DFT results

Q: What does r2SCAN on r2SCAN+rVV10 geometries give for a surface Hf atom (bonded to 6 O, and to O of the adsorbate; 1.4 Å below the adsorbate-free surface's top heavy atom; one of 2 alike) beside reacted CF3COOH (split into C2F3O2 (on Hf) and H (on O)) on bare monoclinic HfO2(-111) (coverage 0.76 per nm²) (remark: other products may be lower)?
A: The Bader charge on Hf in the ground state is 2.65 e, the Bader charge on Hf in the core-hole state, including the charge of the hole is 2.80 e and the range (max − min) of Hf 4f7/2 shifts over like atoms in the initial-state approximation is 0.16 eV.